Simulation summary

- W2MoN3 (R32), R32 ordering, 58% unlike pairs: GGA-PBE (remark: doubtful: it includes the strain energy of another functional's geometry) energy relative to the R32 order with 67% unlike pairs -2.414 meV/atom